monoclinic HfO2 (P21/c), Sn on Hf's site next to interstitial Li, charge +1 / DFT-r2SCAN / average net Bader charge of 2 oxygen atoms at a distance of 1.7 Å from the defect centre: -1.35 e / Bader charge on a single O atom at 1.8 Å from the defect centre: -1.32 e / Bader charge on a single O atom at 2.4 Å from the defect centre: -1.34 e / average net Bader charge of 2 oxygen atoms at a distance of 2.8 Å from the defect centre: -1.34 e / average net Bader charge of 2 oxygen atoms at a distance of 2.9 Å from the defect centre: -1.32 e / Bader charge on a single Hf atom at 3.0 Å from the defect centre: 2.65 e